Simulation summary

PET-OMAD-S (machine-learned potential) predicts that CdMg3S2Se2 (P3m1) has a single-crystal elastic constant C44 of 12.77 GPa.
PET-OMAD-S (machine-learned potential) gives ordered Ga0.5Al0.5Sb (No. 216) an aggregate compressional wave velocity V_P of 4.161 km/s, a speed of sound (shear waves, polycrystal) of 2.377 km/s and an elastic-constant Debye temperature T_D of 256.5 K.
PBE gives the Zr-Cd compound ZrCd2 (No. 227) a theoretical density of 8.082 g cm⁻³, a mean nearest-neighbour distance of 3.006 Å, a lattice parameter a of 8.039 Å and a Cd-site bond length averaged over the 6 nearest neighbours of 2.842 Å.
PBE predicts that WMoRu6 (P-6m2) (-2% uniaxial strain along [0001]) has an average transverse strain of 0.556 %.